Simulation summary

Calculations on the second transition state in the aqueous cleavage of the Si-Ge bond of Si(GeH3)(OH)2-GeH3 (a cluster model of SiGe) by HF with HCl (3 further explicit waters, etchant at 1 mol/L, its parts already together, associative path; at this point: 2 H transfers) with B3LYP-D4/C-PCM yield a Si-Ge distance (bond to the leaving group) of 2.403 Å and a magnitude of the imaginary frequency of 415 cm-1.

Calculations on the second intermediate in the aqueous cleavage of the Si-Ge bond of Si(GeH3)(OH)2-GeH3 (a cluster model of SiGe) by water (2 further explicit waters, in pure water, associative path; at this point: with the bond broken and a new group on the center) with B3LYP-D4/C-PCM yield a Si-Ge distance (bond to the leaving group) of 4.257 Å.

With B3LYP-D4/C-PCM, we obtain for the first transition state for H₃PO₄-assisted hydrolysis of the Si–Ge bond in SiH₃-GeH₃ (SiGe cluster model) in aqueous solution (3 further explicit waters, etchant at 1 mol/L, direct path with no adduct; at this point: Si-O forms, Si-Ge breaks and H transfer) a Si-Ge distance (bond to the leaving group) of 2.923 Å, a magnitude of the imaginary frequency of 123 cm-1, a Si-O distance (forming bond) of 1.760 Å and an angle between the forming bond and the bond to the leaving group of 173 degrees.

With B3LYP-D4/C-PCM, we obtain for the first intermediate in the aqueous oxidation of the Si-Ge bond of SiH(OH)2-GeH3 (a cluster model of SiGe) by H2O2 with HF (3 further explicit waters, etchant at 1 mol/L, its parts already together, multistep oxidation; at this point: adduct) a Si-Ge distance (bond to the leaving group) of 2.406 Å.